DFT results

Q: What does vdW-DF-cx give for Co2NiAu6Ga6 (R3) (remark: doubtful: it includes the strain energy of another functional's geometry)?
A: The formation energy referenced to the P3m1 phases of CoAu₂Ga₂ and NiAu₂Ga₂ is 3.115 meV per atom.